PBEsol+D3(BJ) gives BeSiAs2 in Pna21, #33 a m_e* of 0.33 m₀.